Calculated properties

Si dangling bond (backed by two N and one O) with B in place of the Si near the interface of SiO2 on Si3N4, 0.7 Å into the a-Si₃N₄ from interface 2 by HSE (remark: one site in one model; shallow levels aren't counted) => stable charge across the gap of amorphous Si3N4 0.00 e